BiSbSeTe$_2$ (space group Cm), 2D sheet, 1 layer by DFT (LDA) (remark: doubtful) -> CBM depth below vacuum 5.04 eV
ordered Cs$_{0.2}$Rb$_{0.8}$Br (space group I4/mmm), (110) slab, 13.9 Å film by DFT-r2SCAN -> CBM depth below vacuum 1.13 eV
AgCd$_2$GaO$_4$ (space group I$\bar{4}$2m), (100) slab, 7.7 Å film by DFT-HSE06 -> CBM depth below vacuum 5.94 eV
CaSbO$_4$ (space group P$\bar{1}$), (110) slab, 11.4 Å film by DFT-PBEsol -> CBM depth below vacuum 3.81 eV
germanium ditelluride (space group C2/c), (001) slab, 20.1 Å film by HSE12s (remark: doubtful: this k-mesh is coarse for a metal) -> CBM depth below vacuum 4.94 eV
LiPoO2Br (space group P21/m), (010) surface, 4.1 Å film by r2SCAN+rVV10 -> CBM depth below vacuum 3.73 eV
ordered Hf$_{0.75}$Ti$_{0.25}$SSe (space group Cm), 2D sheet, 2 layers by MVS (remark: doubtful) -> CBM depth below vacuum 5.70 eV
K$_2$CdSnS$_4$ (space group I$\bar{4}$2m), (001) slab, 10.1 Å film by TASK -> CBM depth below vacuum 4.81 eV
LaPbO$_2$Cl (space group P2$_1$/m), (010) slab, 8.2 Å film by DFT-r2SCAN -> CBM depth below vacuum 1.71 eV
In2F3 (space group C2/m), (110) surface, 8.2 Å film by DFT-r2SCAN -> CBM depth below vacuum 3.64 eV
ordered CdS$_{0.6}$Se$_{0.4}$ (space group Cm), (010) slab, 6.3 Å film by HSE06@PBE -> CBM depth below vacuum 3.91 eV
TbSeO$_3$Cl (space group Pnma), (010) slab, 7.0 Å film by DFT-r2SCAN -> CBM depth below vacuum 4.38 eV
Pb$_3$Sn$_2$STe$_4$ (space group R3m), (11$\bar{2}$0) slab, 6.7 Å film by DFT-r2SCAN -> CBM depth below vacuum 3.97 eV
K2AuCoO4 (space group Amm2), (010) surface, 11.1 Å film by HISS -> CBM depth below vacuum 1.72 eV
ScSe$_2$, slab model of the (001) surface, about 10 Å thick by DFT-r2SCAN -> CBM depth below vacuum 4.15 eV
HgZn$_2$S$_3$ (space group P3m1), (11$\bar{2}$0) slab, 5.8 Å film by DFT-PBEsol -> CBM depth below vacuum 4.12 eV
Ca2AuBi (space group Fm-3m), (110) surface, 10.6 Å film by DFT-PBEsol -> CBM depth below vacuum 3.28 eV
RbGeVCl$_6$ (space group P312), (11$\bar{2}$0) slab, 6.5 Å film by DFT-r2SCAN -> CBM depth below vacuum 4.65 eV
ordered Cd$_{0.8}$Zn$_{0.2}$S (space group Imm2), (010) slab, 10.2 Å film by DFT-r2SCAN -> CBM depth below vacuum 4.11 eV
MgCd$_3$Zn$_2$S$_6$ (space group P31m), (10$\bar{1}$0) slab, 6.0 Å film by DFT-HSE06 -> CBM depth below vacuum 3.42 eV
InSbSe$_3$ (space group P3m1), 2D sheet, 1 layer by HSE06+D3 (remark: doubtful) -> CBM depth below vacuum 4.37 eV
BeCdHgTe$_3$ (space group Cm), (010) slab, 10.9 Å film by r2SCAN-L -> CBM depth below vacuum 3.69 eV
marrite (AgPbAsS$_3$), (001) slab, 7.3 Å film by WC -> CBM depth below vacuum 3.66 eV
dithallium tritelluride (space group C2/c), (010) slab, 12.9 Å film by DFT-r2SCAN -> CBM depth below vacuum 3.86 eV